| Crystal | Symmetry | Theory | Result |
|---|---|---|---|
| SnSiSe4 | I-4, tetragonal | rev-vdW-DF2 | shear modulus (Hill average) 12.54 GPa; Young's modulus (Hill average) 31.42 GPa; elastic constant C11 35.27 GPa; elastic constant C12 4.54 GPa; elastic constant C13 22.13 GPa |
| In2GaP2Sb | I-4m2, tetragonal | PBEsol | shear modulus (Hill average) 27.97 GPa; Young's modulus (Hill average) 72.63 GPa; elastic constant C11 103.7 GPa; elastic constant C12 30.79 GPa; elastic constant C13 46.68 GPa; elastic constant C33 85.19 GPa |
| CsSrH2F | P4/mmm | PET-MAD-S 1.6+D3(BJ) (machine-learned potential) | shear modulus (Hill average) 18.65 GPa; Young's modulus (Hill average) 45.35 GPa; elastic constant C11 53.89 GPa; elastic constant C12 3.51 GPa; elastic constant C13 8.89 GPa; elastic constant C33 101.6 GPa |
| MgZnGeSeS3 | P1 | r2SCAN | shear modulus (Hill average) 23.83 GPa; Young's modulus (Hill average) 60.13 GPa; highest zone-centre vibration of the computed cell 378.7 cm⁻¹; energy of mixing from MgZnGeS4 and MgZnGeSe4 in the I-4 structure 3.166 meV/atom; Poisson's ratio (Hill average) 0.262; longitudinal speed of sound in a polycrystal 4.568 km/s |